DFT results

[transition-state theory on r²SCAN+rVV10] a single Cu adatom on one layer of pseudomorphic Cu on Ta(110) (remark: not checked against measurements; the search for paths was incomplete; the adatom is metastable, as it's lower once it enters or rearranges the surface; a saddle lies slightly off the traced path; the adatom is partly embedded, or the surface buckles under it; the added element's arrangement is assumed; the prefactor is assumed, and may be tenfold off; only a scale, as the barrier is under 3 kT): rate per path of hopping in the easiest direction (250 °C) = 1.1e+12 s⁻¹, rate per path of hopping in the easiest direction (400 °C) = 2.3e+12 s⁻¹
[transition-state theory on RPBE with r²SCAN+rVV10's prefactor] lone Cu adatom on the Ta-alloyed W(110) surface, with Ta in 25% of top-layer sites (remark: not checked against measurements; the added element's arrangement is assumed): rate per path of hopping in the easiest direction (25 °C) = 270000 s⁻¹, rate per path of hopping in the easiest direction (100 °C) = 6.3e+06 s⁻¹, rate per path of hopping in the easiest direction (250 °C) = 2.3e+08 s⁻¹, rate per path of hopping in the easiest direction (400 °C) = 1.7e+09 s⁻¹
[transition-state theory on PBEsol with r²SCAN+rVV10's prefactor] lone Co adatom on the In-alloyed Cu(111) surface, with In in 25% of top-layer sites (remark: not checked against measurements; the added element's arrangement is assumed): rate per path of hopping in the easiest direction (25 °C) = 570 s⁻¹, rate per path of hopping in the easiest direction (100 °C) = 52000 s⁻¹, rate per path of hopping in the easiest direction (250 °C) = 8.8e+06 s⁻¹, rate per path of hopping in the easiest direction (400 °C) = 1.5e+08 s⁻¹
[transition-state theory on PBEsol with r²SCAN+rVV10's prefactor] lone B ad-atom on Mo(110) (remark: the same calculation in r2SCAN+rVV10 missed its lab check on barriers): rate per path of hopping in the easiest direction (25 °C) = 4.7e-05 s⁻¹, rate per path of hopping in the easiest direction (100 °C) = 0.14 s⁻¹, rate per path of hopping in the easiest direction (250 °C) = 1200 s⁻¹, rate per path of hopping in the easiest direction (400 °C) = 180000 s⁻¹